Simulation summary

SnHgCdS4 in I-4 was studied in PBE, where its V/N equals 26.8 Å^3/atom. Within PBE, 19H-SiC in P3m1 (-1.5% biaxial strain in the (0001) plane) is found to have a strain-induced change in total energy of 9.102 meV per atom and an average in-plane normal stress (+ tensile, − compressive) of -9.275 GPa. Within PET-OMat-S (machine-learned potential), MnSeTe in P21/c is found to have a formation energy from the elements of -0.22 eV atom⁻¹. Within PBE, VWSi4 in P4/mmm is found to have a near-Fermi-level density of states (DOS, window half-width ≈ 0.2 eV) of 0.313 states/eV per atom.